When zinc-blende SiSn is calculated with DFT (PBEsol) (remark: without LO-TO splitting), the ω_max(Γ) is 344 cm⁻¹. We ran DFT (PBEsol) on rhombohedral SnSi7 (space group #146) (lattice fixed to that of GeSi7) and found that its average nearest-neighbor distance is 2.353 Å and its average distance from the Sn site to its 4 nearest neighbors is 2.576 Å. When chalcopyrite magnesium silicon arsenide is calculated with WC, the atomic volume is 24 A^3/atom. We ran DFT (PBEsol) on rhombohedral Fe6CuSn4 (space group #166) (under an applied pressure of 10 GPa) and found that its atomic volume is 14 A^3/atom.